{"compound": "PbBr2", "space_group": "P-62m, hexagonal", "method": "HSEsol", "net magnetization [μB/atom]": 0.00}